{"formula": "α-cristobalite GeO2", "sg": "P41212", "case": "Ga substituting for Ge, 1 in 8", "xc": "GGA-PBEsol", "total spin moment per cell [μ_B]": 1, "maximum local spin moment [μ_B]": 0.154}
{"formula": "NbVO5", "sg": "P4/nmm, tetragonal", "case": "neutral vanadium self-interstitial, supercell size: 28 atoms", "xc": "AK13", "total spin moment per cell [μ_B]": 5, "maximum local spin moment [μ_B]": 2.225}
{"formula": "AlBiO4", "sg": "Cmmm, orthorhombic", "case": "neutral Al-on-Bi antisite defect, supercell size: 24 atoms", "xc": "mBJ", "total spin moment per cell [μ_B]": 2, "maximum local spin moment [μ_B]": 0.782}
{"formula": "MnPdO4", "sg": "C2/m", "case": "neutral O vacancy (next to 2 Mn and 1 Pd), 36-atom cell", "xc": "AK13", "remark": "not the ground state", "total spin moment per cell [μ_B]": 18, "maximum local spin moment [μ_B]": 3.218}
{"formula": "spinel GeCu2O4", "sg": "I41/amd", "case": "P substituting for O, 1 in 16", "xc": "GGA-PBEsol", "remark": "doubtful: it relaxed to a cell whose proportions differ from the given one's by over 8%", "total spin moment per cell [μ_B]": 0.234, "maximum local spin moment [μ_B]": 0.539}
{"formula": "gamma-TeO2", "case": "Ga dopant on a Te site, 1-in-8 replacement", "xc": "MVS", "total spin moment per cell [μ_B]": 1.001, "maximum local spin moment [μ_B]": 0.232}
{"formula": "ordered Mg0.75Hg0.25Te", "sg": "P-43m, cubic", "case": "In dopant on a Hg site, 1-in-4 replacement", "xc": "r²SCAN+D4", "remark": "doubtful", "total spin moment per cell [μ_B]": 0.481, "maximum local spin moment [μ_B]": 0.107}
{"formula": "Mg15Mn", "sg": "P-6m2", "case": "Au substituting for Mg (site 2 of 5), 1 in 30", "xc": "HISS", "remark": "doubtful", "total spin moment per cell [μ_B]": 8.378}